DFT results

MS2 run on monoclinic Cd6S2SeTe3 in Cm, +2% biaxial strain in the (001) plane finished: V/N = 30.6 Å³ per atom
LAK run on tetragonal ordered In0.5Al0.5BN2 in I-42m finished: V/N = 9.2 Å³ per atom